r2SCAN+rVV10 run on Pm-3m HoTl(100) on P4/mmm TiAlN2(001) [rock salt (100)] finished: work of separation per unit area = 2.13 J/m2, shortest interfacial contact distance = 2.53 Å, contact potential difference Φ(HoTl) − Φ(TiAlN2) = 1.89 eV
r2SCAN+rVV10 run on MoS2 (0001) [P6_3/mmc] on a Cu3VS4 (110) [P-43m] substrate finished: work of separation per unit area = 0.49 J/m2, shortest interfacial contact distance = 2.18 Å, interfacial dipole = -0.22 eV